Calculated properties

crystal & symmetry & method & remark & formation energy [eV per atom] \\
\hline
Ni3Ir2Co4 & C2/m, no. 12 & HSE06 & doubtful: the cell isn't fully relaxed & -0.1 \\
In2OTe2 & I41md & HSE06 & - & -0.6 \\
In2Al2As3Bi & R3m & r²SCAN & - & -0.3 \\
CSi5 & C2/m, no. 12 & optB88-vdW & - & 0.2 \\